Computed values

Task: estimate the r2SCAN result for MgTiB4 (P6/mmm).
Answer: modulus of elasticity in shear 173 GPa and Young's modulus 401 GPa

Task: estimate the r2SCAN result for Ta2Mo2O11 (C2/m).
Answer: modulus of elasticity in shear 50 GPa and Young's modulus 118 GPa

Q: What does r²SCAN+U give for Cu2FeRhO4 (P2/m)?
A: The modulus of elasticity in shear is 47 GPa and the Young's modulus is 129 GPa.

Q: What does r2SCAN give for ZrNbN2 (R-3m)?
A: The modulus of elasticity in shear is 161 GPa and the Young's modulus is 408 GPa.

Task: estimate the r2SCAN result for Er2SnS5 (Imm2).
Answer: modulus of elasticity in shear 25 GPa and Young's modulus 63 GPa

Task: estimate the r2SCAN result for TaW2 (P-3c1).
Answer: modulus of elasticity in shear 105 GPa and Young's modulus 278 GPa

Task: estimate the r²SCAN+rVV10 result for YTe (P63/mmc).
Answer: modulus of elasticity in shear 34 GPa and Young's modulus 86 GPa

Q: What does r²SCAN+rVV10 give for Sr5Ta4O15 (P-3m1)?
A: The modulus of elasticity in shear is 68 GPa and the Young's modulus is 177 GPa.